Calculated properties

| formula | space group | system | measured | functional | remark | bulk modulus [GPa] |
|---|---|---|---|---|---|---|
| MgZn2WN4 | I-42m | - | - | PET-MAD-S 1.6 (machine-learned potential) | - | 143 |
| CaTlAlS₄ | Cmcm | - | - | DFT (PBEsol) | - | 53 |
| Ga₆P₄AsSb | P3m1 | - | - | GFN1-xTB (tight binding) | - | 64 |
| Pd₃Se₂ | R32 | - | - | HSEsol | - | 109 |
| Li2CdSn | F-43m | - | - | DFT (PBEsol) | - | 43 |
| Na₃BiSe₄ | Cmmm | - | - | PET-OMAD-S (machine-learned potential) | - | 29 |
| YScAu | I4mm | - | - | hybrid DFT (HSE06) | - | 71 |
| Ga3BNP3 | Amm2 | - | - | DFT (r2SCAN) | - | 120 |
| In₃Y₂SbTe₆ | Cm | - | - | DFT (r2SCAN) | - | 21 |
| YSc₂InN | P4/mmm | - | - | DFT (PBEsol) | - | 106 |
| K₂NaNbSe₄ | I-42m | - | - | DFT (PBEsol) | - | 18 |
| Ca₂LaBiO₆ | C2/m | - | - | DFT (PBEsol) | - | 121 |
| Zn₃CuO₄ | Pm-3m | - | - | rVV10 | - | 167 |
| ordered Ba₀.₅Sr₀.₅In₀.₇₅Ga₀.₂₅Al | I4mm | - | - | DFT (PBEsol) | - | 33 |
| Zr2HfN | Immm | - | - | DFT (PBEsol) | - | 146 |
| zinc-blende GaN | F-43m | at 12 GPa | GaN (hexagonal, P63mc) at ambient pressure: bulk modulus = 188 GPa | DFT (r2SCAN) | doubtful: the result may have an error that comes from the set-up or the analysis | 240 |
| Y₃SiC | Pm-3m | - | - | SevenNet-l3i5 (machine-learned potential) | - | 83 |
| Na₂ScBO₄ | I-4 | - | - | SevenNet-0 (machine-learned potential) | - | 78 |
| ScAgS₂ | P-42₁m | - | - | DFT (LDA) | - | 88 |
| Hf2Pd3PtAu2 | C222 | - | - | DFT (PBEsol) | - | 205 |
| ordered NaAgCl₁.₅Br₀.₅ | P4/mmm | - | - | DFT (PBEsol) | - | 38 |
| NbTiC | P4/nmm | - | - | PET-MAD-S 1.6 (machine-learned potential) | - | 182 |
| RbZnSb | P6₃/mmc | - | - | DFT (PBEsol) | - | 28 |
| Zr₃SiO | Cmcm | - | - | MACE-MPA-0 (machine-learned potential) | - | 153 |
| NaLi₂LaSb₂ | P-3m1 | - | - | PET-OMat-S (machine-learned potential) | - | 38 |
| YZnGa | P6₃mc | - | - | hybrid DFT (HSE06) | - | 77 |
| CsKPdC₂ | P3m1 | - | - | MACE-MPA-0 (machine-learned potential) | - | 32 |
| AuLiCu₂ | P4/mmm | - | - | PET-OMAD-S (machine-learned potential) | - | 111 |
| BaPbZnO₂Br₂ | Cm | - | - | DFT (PBEsol) | - | 38 |
| Na₅InO₄ | C2/m | - | - | MACE-MPA-0 (machine-learned potential) | - | 44 |
| KInSiGeO₆ | C2 | - | - | DFT (PBEsol) | - | 97 |
| La6Ti3O2 | I4/mmm | - | - | DFT (PBEsol) | - | 33 |